First-principles data

Compound, Case, Method, Remark, Ground-state q_Bader(C) [e], "net Bader charge of the core-ionized carbon atom, core-hole charge included [e]", Gain in QTAIM electron population of the adsorbate due to the core hole (exaggerates the charge transfer)
α-cristobalite SiO2(101) with 4.9 single silanols per nm², "C atom (in C3H10N, which has no bond to the surface; bonded to 3 H and N) of reacted HNEtMe (turned into C3H10N (with H from the slab, with no bond to the surface)), coverage 0.61 per nm²", r²SCAN on r²SCAN+rVV10 geometries, other products may be lower, 0.34, -0.78, 0.08